Computed values

Calculations on Cu$_2$Se$_5$Ta$_2$ (space group P2) with r2SCAN+rVV10 yield a maximum magnetic moment on an individual atom of 0.20 μB, a magnetisation μ$_{0M}$ of 0.00 T, an absolute value of the spin polarization at E$_F$ of 0.00 % and a FM stabilisation energy against the most favourable competing order of -5 meV per magnetic atom.